| Crystal | System | Method | Remark | Result |
|---|---|---|---|---|
| gaseous LaF | name: lanthanum monofluoride | B2GP-PLYP-D3(BJ)//ωB97X-D3(BJ) | - | electronic energy of the triplet relative to the singlet 0.16 eV |
| gaseous Pd(acac)⁺ | singlet, cation of: (acetylacetonato)palladium | r2SCAN-D4//ωB97X-D3(BJ) | - | electronic energy of the triplet relative to the singlet 0.62 eV |
| gaseous Hf(MeCp)⁺ | singlet, cation of: (methylcyclopentadienyl)hafnium | r2SCAN-D4//ωB97X-D3(BJ) | a ground state's spin is unsure | electronic energy of the triplet relative to the singlet -0.07 eV |
| gaseous Ta(NtBu)F | name: (tert-butylimido)fluorotantalum | PBE0-D3(BJ)//ωB97X-D3(BJ) | - | electronic energy of the triplet relative to the singlet 0.21 eV |
| gaseous HfI⁺ | singlet, cation of: hafnium monoiodide | B2GP-PLYP-D3(BJ)//ωB97X-D3(BJ) | - | electronic energy of the triplet relative to the singlet 0.18 eV |
| gaseous Rh(dmae) | name: (2-dimethylaminoethoxo)rhodium | ωB97M-V//ωB97X-D3(BJ) | a ground state's spin is unsure; spin-contaminated | electronic energy of the triplet relative to the singlet 0.04 eV |
| gaseous Rh(acac) | name: (acetylacetonato)rhodium | PBE0-D3(BJ)//ωB97X-D3(BJ) | a ground state's spin is unsure | electronic energy of the triplet relative to the singlet 0.03 eV |
| gaseous BO⁺ | singlet, cation of: boron monoxide | ωB97M-V//ωB97X-D3(BJ) | - | electronic energy of the triplet relative to the singlet 0.44 eV |
| gaseous Hf(SH)⁺ | singlet, cation of: (sulfanyl)hafnium | PBE0-D3(BJ)//ωB97X-D3(BJ) | - | electronic energy of the triplet relative to the singlet 0.16 eV |
| gaseous NF2⁻ | singlet, anion of: nitrogen difluoride | PBE0-D3(BJ)//ωB97X-D3(BJ) | - | electronic energy of the triplet relative to the singlet 0.20 eV |
| gaseous FeI(CO)4⁺ | singlet, cation of: tetracarbonyliodoiron | ωB97M-V//ωB97X-D3(BJ) | - | electronic energy of the triplet relative to the singlet 0.26 eV; electronic energy of the quintet relative to the singlet 0.27 eV |
| gaseous Y(EtCp)2⁻ | singlet, anion of: bis(ethylcyclopentadienyl)yttrium | PBE0-D3(BJ)//ωB97X-D3(BJ) | - | electronic energy of the triplet relative to the singlet 0.05 eV |
| gaseous Ti(NH2)2(NMe2)⁻ | singlet, anion of: diamido(dimethylamido)titanium | PBE0-D3(BJ)//ωB97X-D3(BJ) | a ground state's spin is unsure; the ion is at best metastable | electronic energy of the triplet relative to the singlet -0.10 eV |
| gaseous HfH2Cl⁻ | singlet, anion of: chlorodihydridohafnium | r2SCAN-D4//ωB97X-D3(BJ) | - | electronic energy of the triplet relative to the singlet 0.13 eV |
| gaseous RuHCl3 | name: trichlorohydridoruthenium | B2GP-PLYP-D3(BJ)//ωB97X-D3(BJ) | a ground state's spin is unsure | electronic energy of the triplet relative to the singlet 0.13 eV |
| gaseous ZrCl2(NEtMe)⁻ | singlet, anion of: dichloro(ethylmethylamido)zirconium | ωB97M-V//ωB97X-D3(BJ) | - | electronic energy of the triplet relative to the singlet 0.21 eV |